Calculated properties

- ordered Mg3In0.5Al0.5 [Amm2, orthorhombic]: hybrid DFT (HSE06) formation energy -0.01 eV per atom
- Ga4AlInN2As4 [P1, triclinic]: DFT (r2SCAN) formation energy -0.34 eV per atom
- ZrPtSSe3 [P3m1, trigonal]: MS1 (remark: doubtful: it includes the strain energy of another functional's geometry) formation energy -0.96 eV per atom
- Ga2Al4N5P [P3m1, trigonal]: hybrid DFT (HSE06) formation energy -0.91 eV per atom
- Mo-Hf-Fe-Al compound MoHfFeAl [P4mm, tetragonal]: SevenNet-0 (machine-learned potential) formation energy -0.29 eV per atom
- tantalum tungsten germanide TaWGe [P4/nmm, tetragonal]: hybrid DFT (HSE06) formation energy -0.08 eV per atom
- Ga2AlN2As [P3m1, trigonal]: SCAN (remark: doubtful: it includes the strain energy of another functional's geometry) formation energy -0.44 eV per atom
- potassium sodium gold oxide K2NaAuO [P4/mmm, tetragonal]: DFT (r2SCAN) formation energy -0.87 eV per atom
- Cu2CdPbS2Se2 [Fmm2]: DFT (LDA) (remark: doubtful: it includes the strain energy of another functional's geometry) formation energy -0.31 eV per atom
- potassium platinum fluoride K2PtF4 [P4/mmm, tetragonal]: DFT (r2SCAN) formation energy -2.32 eV per atom
- Y-Li-Al compound Y3LiAl2 [P4/mmm, tetragonal]: DFT (PBEsol) formation energy -0.29 eV per atom
- tin dioxide [Pnma, orthorhombic]: SevenNet-l3i5 (machine-learned potential) formation energy -1.50 eV per atom; vs expt.: SnO2 (rutile, P42/mnm): formation enthalpy -138.8 kcal/mol
- Mg-Pt-Cu compound Mg2Pt5Cu [I4/mmm, tetragonal]: r2SCAN+SOC formation energy -0.57 eV per atom
- Si5Sn [P3m1]: LAK formation energy 0.14 eV per atom
- yttrium scandium oxide YSc3O8 [Cm, monoclinic]: DFT (LDA) (remark: doubtful: it includes the strain energy of another functional's geometry) formation energy -3.33 eV per atom
- FrRb2Ag3As2 [R-3m]: DFT (r2SCAN) formation energy -0.44 eV per atom
- Ti-Li-Zn-Sn compound Ti6LiZn2Sn3 [C2/m, monoclinic]: hybrid DFT (HSE06) formation energy -0.27 eV per atom
- Ti2VGeSi5 [C2, monoclinic]: DFT (r2SCAN) formation energy -0.45 eV per atom
- A15 Nb3Ir: RPA@r2SCAN formation energy -0.45 eV per atom
- Rb2Au2HfS4 [C222]: AM05 (remark: doubtful: it includes the strain energy of another functional's geometry) formation energy -0.92 eV per atom
- Mn-Ru-Au-Al compound MnRuAuAl [F-43m, cubic]: DFT (r2SCAN) formation energy -0.38 eV per atom
- ZnInAsTe [R3m, rhombohedral]: DFT (r2SCAN) formation energy -0.47 eV per atom
- WP2 [C2/m]: hybrid DFT (HSE06) (remark: doubtful: it includes the strain energy of another functional's geometry) formation energy -0.42 eV per atom
- Cu-In compound Cu3In [P6_3/mmc, hexagonal]: DFT (r2SCAN) formation energy -0.01 eV per atom
- In4NAs2Bi [I-4, tetragonal]: SevenNet-l3i5 (machine-learned potential) formation energy 0.06 eV per atom
- In6PSb2As3 [C2, monoclinic]: DFT (LDA) (remark: doubtful: it includes the strain energy of another functional's geometry) formation energy -0.16 eV per atom
- Pd-Au-Zn compound PdAuZn10 [C2/m, monoclinic]: PET-OMat-S (machine-learned potential) formation energy -0.15 eV per atom
- Au2HPS4 [P1, triclinic]: DFT (r2SCAN) formation energy -0.17 eV per atom
- scandium hafnium tin carbide Sc2HfSnC [P4/mmm, tetragonal]: hybrid DFT (HSE06) formation energy -0.77 eV per atom
- Ta-Ir-Ga compound TaIr2Ga [I4/mmm, tetragonal]: vdW-DF (remark: doubtful: it includes the strain energy of another functional's geometry) formation energy -0.51 eV per atom
- lithium copper aluminum oxide LiCuAl2O4 [R-3m, rhombohedral], superlattice with a 1 + 1 repeat: DFT (LDA) (remark: doubtful: it includes the strain energy of another functional's geometry) formation energy -2.60 eV per atom
- ytterbium ruthenium silicide YbRu2Si2 [I4/mmm, tetragonal]: DFT (r2SCAN) formation energy -0.86 eV per atom